Calculated properties

Compound, Space group, Case, Functional, Result
NiCoIn2Sb2, -, "(11-20) thin film, ~9 Å thick ({110} of the parent cubic lattice)", HISS, theoretical Eg 0.00 eV
SnGaAg14, Amm2, "neutral Ag_{i} center, 32-atom supercell, referenced to the pure elements", r2SCAN, E_form 1.79 eV